PBEsol on HSE06 geometries gives the F–Mn complex (F_N–Mn_Ga) in wurtzite gallium nitride (charge -1, spin 5/2, about C1 symmetry, nucleus: Ga with 3 N at 1.96 to 2.03 Å and 1 F at 2.13 Å, 3.17 Å from the atom with the most spin) (remark: the isotropic part lacks core polarization) an A_iso(⁶⁹Ga) of 37.5 MHz and a dipolar hyperfine coupling T(⁶⁹Ga) (A∥ = A_iso + 2T) of 1.44 MHz.